tetragonal HfO₂, (100) facet, 8.9 Å film by PBEsol → electron affinity (EA) 1.85 eV; vs experiment: HfO2 (phase not stated): electron affinity 2.5 eV
InAl₂B₃As₆ (Cm) by PET-OMat-S (machine-learned potential) → isotropic aggregate VS 3.229 km/s, Debye temperature from elastic constants 396.1 K
SbSeBr (Pnma), Se_Br⁰ center, 24-atom cell, from the pure elements by PET-OMat-S+D3(BJ) (machine-learned potential) → energy of formation 1.57 eV
MoNbSe₄ (P-6m2), Bi_Se center (next to 3 Mo), 25% Bi by r2SCAN+D3(BJ) → cell parameter a 3.382 Å, lattice parameter c 13.45 Å, doped-site bond distance d_avg, averaged over the 3 nearest neighbours 2.970 Å, change in cell volume per atom 4.624 %
CdZn₃Li₄P₄ (P-43m) by PBE → electron band mass 0.14 m_0
L11 CuNi (R-3m), (11-20) surface, 7.4 Å film by LDA → γ_surf 2.65 J/m2
Zn₆CdMgO₈ (Cm) by PBE → heat of formation -1.51 eV atom⁻¹
Cu₄Zr₃Si₂ (P-62m), As_Si center, 25% As by PBE → mean density of states in a window of roughly ±0.4 eV centred on EF 0.426 states/eV per atom